crystal & space group & case & method & calculated band gap Eg [eV] \\
\hline
hafnium germanate & #65 & biaxially strained by +2% in the (001) plane & GW (G0W0@r²SCAN) & 3.61 \\